First-principles data

| formula | symmetry | functional | electron effective mass m* [mₑ] |
|---|---|---|---|
| Ag3 Nb1 O4 | C2/c | r2SCAN | 1.80 |
| Ag1 Bi5 Sr8 | I-4 | r2SCAN+rVV10 | 2.20 |
| high-temperature clinoenstatite (MgSiO3) | C2/c | r2SCAN | 0.45 |
| Ca2 O5 Tl2 | Cmc2_1 | r2SCAN | 0.36 |
| AcBeBrF4 | C2/m | r2SCAN | 0.49 |
| Pb1 Se4 Tm2 | Pnma | r2SCAN+rVV10 | 1.40 |
| SrMnB2O5 | Pbca | r2SCAN+U | 0.52 |
| Cl1 H1 I2 Rb4 | P2/m | r2SCAN+rVV10 | 0.99 |
| Rb2NpPuS4 | P2/m | r2SCAN+rVV10 | 8.40 |
| monoclinic LaVO4 | - | r2SCAN | 6.20 |
| Ho1 Pa1 Se4 | C2/m | r2SCAN+rVV10 | 6.40 |
| Bi1 Br1 Mn1 Se2 | C2/m | r2SCAN+rVV10 | 0.39 |
| RbLaGe(CN2)4 | I-4 | r2SCAN | 1.30 |
| Hf3Ni4Bi2Sb2 | I-42m | r2SCAN | 0.45 |
| K1 Ni1 Pa1 S3 | Cmcm | r2SCAN | 13.00 |
| Ce1 N4 Sr1 Tc1 | P2_1/m | r2SCAN | 2.00 |